At the WC level, LaYSc2Ge2O10 (C2) (remark: doubtful: it includes the strain energy of another functional's geometry) shows an energy relative to the composition-weighted average of LaScGeO5 and YScGeO5 in their C2/c forms of -0.052 meV per atom.